DFT results

Within r²SCAN, cubic BeSe (#216) ([111] tensile deformation with full transverse and shear relaxation) is found to have a min. Be-Se distance at max. stress (neighbors defined at zero strain) of 2.23 angstrom and a longest Be-Se distance at maximum stress among pairs that are neighbours in the undeformed lattice of 2.55 angstrom.